DFT results

rhombohedral CsKYInCl6 (R3, #146) was studied in r2SCAN+D3(BJ), where its mean electronic relative permittivity equals 2.880, its long-wavelength refractive index (mean over directions) equals 1.697 and its birefringence (extraordinary less ordinary index) equals -0.028. hexagonal K4Na2AsP (P-6m2, #187) was studied in r2SCAN (remark: without LO-TO splitting), where its highest zone-center phonon frequency equals 173 cm-1. cubic intermetallic V3W (Fm-3m, #225) was studied in r2SCAN, where its lattice constant a equals 6.055 Å, its density equals 10.07 g/cm³ and its mean distance to the nearest neighbour equals 2.622 Å. Within PBEsol, ZrNbN2 (Pmma) is found to have an elastic Debye temperature of 674.0 K. Within CHGNet 0.3.0 (machine-learned potential), orthorhombic MoS3 (molybdenum sulfide) (Imma, #74) (+1% biaxial strain in the (001) plane) is found to have an energy relative to the unstrained cell of 1.513 meV/atom and a mean in-plane stress, positive in tension of 1.404 GPa. Within r2SCAN, tetragonal intermetallic MnSn2 (P4/mmm, #123) (remark: not the ground state) is found to have a density of 6.749 g/cm³, a mean distance to the nearest neighbour of 2.860 Å, a lattice constant a of 4.733 Å, a lattice constant c of 3.212 Å and a mean distance from the Sn site to its 6 nearest neighbours of 2.977 Å. Within r2SCAN, tetragonal AlB2N2P (I-4m2, #119) is found to have a mean electron effective mass of 0.35 m_e. cubic TaIrSi (tantalum iridium silicide) (F-43m, #216) (-1.5% biaxial strain in the (001) plane) was studied in PBEsol, where its lowest optical phonon at the zone centre (negative if imaginary) equals 203.8 cm⁻¹, its mean lattice thermal conductivity at 300 K equals 50.73 W/(m K), its lattice thermal conductivity across the c axis at 300 K equals 51.06 W/(m K), its lattice thermal conductivity along the c axis at 300 K equals 50.07 W/(m K) and its mean lattice thermal conductivity at 300 K with a single isotope of each element equals 51.35 W/(m K). tetragonal RaAuTeF (P4/nmm, #129) was studied in mBJ, where its hole mass (harmonic mean over directions) equals 0.550 m_e. hexagonal K3Sb was studied in HSE06@PBE, where its theoretical smallest direct gap equals 1.033 eV. In experiments on it, the band gap is 1.1 eV (hexagonal, Na3As type, n-type). Within rVV10, monoclinic TaNb2S6 (tantalum niobium sulfide) (Cm, #8) is found to have a volume of 20.0 Å³/atom. tetragonal SrMgPdSi2 (strontium magnesium palladium silicide) (I-4m2, #119) was studied in LDA, where its volume equals 18.8 Å³/atom. Within LDA, tetragonal intermetallic Nb3V3Al2 (I4mm, #107) is found to have a density of states within about 0.4 eV of the Fermi level of 0.785 states/eV per atom and an energy of mixing from V3Al and Nb3Al in the P4/mmm structure of 58.21 meV/atom. monoclinic intermetallic AgAl3 (C2/c, #15) (on the lattice of CuAl3) was studied in N12, where its theoretical band gap equals 0.00 eV. Within vdW-DF-C09, monoclinic La2Al2SeS3 (Pm, #6) (remark: doubtful: it includes the strain energy of another functional's geometry) is found to have a formation energy of -1.60 eV/atom. Within AM05, trigonal intermetallic In7Sn2 (P-31m, #162) (remark: doubtful) is found to have a density of states within about 0.2 eV of the Fermi level of 0.451 states/eV per atom.